Calculated properties

Ga2VO4 (P4122)
functional: HSE06
volume: 10.4 Å^3/atom

Bi2GeO5 (Cmc21)
functional: r2SCAN+rVV10, without spin-orbit coupling, averaged at 300 K, over all directions
avg. m_h*: 1.96 m_e

MnZr15O32 (P1)
functional: PBE0
remark: the magnetic order is undecided
magnetic moment: 0.06 μB/atom

(0 1 3) CaMgAl surface (Imma)
functional: r2SCAN
surface energy per unit area: 0.84 J/m2

La2SbBr2 (R-3m)
functional: r2SCAN+rVV10
E_exfol: 13.17 meV/Å²

Sr3BiN (P63/mmc)
functional: r2SCAN
volume: 29.7 Å^3/atom

wurtzite GaN (P63mc)
functional: r2SCAN
crystal density: 6.09 g cm⁻³
energy relative to competing phases: -625 meV atom⁻¹
crystal binding energy relative to isolated atoms: 4.44 eV per atom
experimental value: density 6.1 g/cm³ (hexagonal, 293 K), cohesive energy 4.64 eV per atom (wurtzite)

Sr10MnRu4O20 (I4/m)
functional: r2SCAN
volume: 13.7 Å^3/atom

wolframite-type MgWO4 (P2/c)
functional: a search for hops corrected in HSE06 (with a learned potential, which alone relaxed some or all structures)
HSE06 migration barrier of interstitial H along the lowest-energy path: 1.021 eV

(0001) NaCu2Ga surface (R-3m)
functional: r2SCAN
WF: 1.95 eV

Ti5Nb3 (Pmm2)
functional: r2SCAN
calculated bandgap energy: 0.00 eV

dysprosium monosulfide (DyS) (Fm-3m), (1 0 0) slab
functional: RPBE
RPBE adsorption energy of N: 1.21 eV